Computed values

1. clean W(110) surface, surface W atom (bonded to 10 W, and to Ga of the adsorbate; level with the adsorbate-free surface's top heavy atom; one of 3 alike) beside reacted GaMe3 (split into CH3Ga (on W) and 2 × CH3 (on W)), coverage 0.88 × 10¹⁴ cm⁻²: r2SCAN ΔSCF on r2SCAN+rVV10 geometries (remark: its lab check passed, but had no case like this; other products may be lower) W 4f7/2 BE (vs. EF, one-point calibration to experiment) 31.01 eV, W 4f7/2 core-level shift with respect to the substrate line -0.39 eV, initial-state contribution to the substrate-referenced tungsten 4f7/2 binding-energy shift -0.25 eV, W 4f7/2 final-state shift vs. the substrate line -0.14 eV